HISS gives LuPb (space group Cmcm) (constrained to the ScPb lattice) a theoretical band-gap energy of 0.0 eV.

HSE06 gives CsC2O2 (space group C2/m) a theoretical band-gap energy of 4.2 eV.

PBEsol gives TaNbGe (space group Fmmm) (ε_[001] = -1%, uniaxial) a theoretical band-gap energy of 0.0 eV.

r2SCAN0 predicts that Ba2LuAsO6 (space group Fm-3m) has a theoretical band-gap energy of 6.2 eV.

HSE12s gives CaLaRu2Sn2 (space group P4mm) (+4.5% biaxial strain in the (001) plane, other dimensions held) a theoretical band-gap energy of 0.0 eV.

PBE0 gives CaPtAs2O8 (space group C2/m) (-1% biaxial strain in the (001) plane) a theoretical band-gap energy of 4.2 eV.

r2SCAN+SOC predicts that Sn6Se2TeS3 (space group C2) has a theoretical band-gap energy of 0.0 eV.

TPSSh predicts that InAlSb2 (space group P-4m2) (biaxial ε_∥ = +1%, (001) plane) has a theoretical band-gap energy of 1.1 eV.